Q: What does DFT (r2SCAN) give for Ti4Zr3VGe4 (I-42m) (remark: doubtful)?
A: The energy of mixing from TiVGe and TiZrGe in the P4/nmm structure is 33.36 meV/atom.

Q: What does WC give for tetragonal VZrTi2Ge2 (P-4m2) (remark: doubtful: it includes the strain energy of another functional's geometry)?
A: The energy of mixing from TiVGe and TiZrGe in the P4/nmm structure is 33.64 meV/atom.